Computed values

BaPtAl2 (001) (space group No. 63), t_film = 11.0 Å
functional: DFT-r2SCAN
surface energy: 1.00 J/m2

KNaPdS2 (010) (space group No. 36), t_film = 5.5 Å
functional: DFT-HSE06
surface energy: 0.40 J/m2

Pd4AuCu (101) (space group No. 123), t_film = 10.7 Å
functional: PET-OMat-S (machine-learned potential)
surface energy: 1.44 J/m2

CuHg2BS4 (space group I-4), (100) surface, 5.4 Å film
functional: DFT-PBEsol
surface energy: 0.56 J/m2

Pt3Ni5 (110) (space group No. 123), t_film = 3.8 Å
functional: MACE-MPA-0 (machine-learned potential)
surface energy: 1.93 J/m2

Ti4Ta4W3 (space group C2/m), (110) surface, 8.9 Å film
functional: MACE-MPA-0 (machine-learned potential)
surface energy: 2.40 J/m2

Fr2Te3 (space group Cmc21), (110) surface, 20.8 Å film
functional: DFT-PBEsol
surface energy: 0.16 J/m2

ZrCrB (001) (space group No. 129), t_film = 20.1 Å
functional: DFT (LDA)
surface energy: 2.00 J/m2

TiAuAl (11-20) (space group No. 194), t_film = 8.8 Å
functional: DFT-r2SCAN
surface energy: 1.71 J/m2

MoSi2-type Ti2Pd (space group I4/mmm), (101) surface, 5.9 Å film
functional: DFT-PBEsol
surface energy: 2.24 J/m2

Au2Zn2Al (010) (space group No. 36), t_film = 13.7 Å
functional: DFT-PBEsol
surface energy: 1.25 J/m2

Hf2Zr2TiN5 (110) (space group No. 107), t_film = 4.5 Å
functional: DFT-PBEsol
surface energy: 1.64 J/m2

KCoCl3 (10-10) (space group No. 194), t_film = 5.9 Å
functional: MACE-MPA-0 (machine-learned potential)
surface energy: 0.11 J/m2

NbMoSi (001) (space group No. 62), t_film = 4.0 Å
functional: HSE12s
remark: doubtful: it includes the strain energy of another functional's geometry
surface energy: 2.81 J/m2

Ba4Sr3Ca2 (010) (space group No. 12), t_film = 13.3 Å
functional: r2SCAN+SOC
remark: doubtful: it includes the strain energy of another functional's geometry
surface energy: 0.37 J/m2

InAu2SbBi2 (11-20) (space group No. 160), t_film = 4.7 Å
functional: BLYP
surface energy: 0.17 J/m2